HSE06 on r2SCAN+rVV10 geometries run on rutile TiO₂/SnO₂ (001) superlattice, 2/2 cation-layer stacking, stress-free (remark: not checked against measurements) finished: energy with respect to 0.5 rutile TiO₂ + 0.5 rutile SnO₂ = 109.9 meV per formula unit